First-principles data

When Rh growth on Rh(111) by thermal ALD with alternating pulses of Rh(acac)3 and SiH4 (doses: 10 Pa for 2 s then 100 Pa for 10 s, with 5 s purges, acac: acetylacetonate) is calculated with a mean-field microkinetic model on rev-vdW-DF2 (worse than guessing on published processes) (remark: this model missed its lab check; the model has no sink for the precursor's carbon, so any that stays limits growth; no growth of Rh, with solid Si favoured; that may be false, as this functional puts deposition too far uphill), the net Rh growth per cycle (100 °C) is 0.00 atoms/nm², the net Rh growth per cycle (200 °C) is 0.00 atoms/nm², the net Rh growth per cycle (300 °C) is 0.00 atoms/nm² and the net Rh growth per cycle (400 °C) is 0.00 atoms/nm².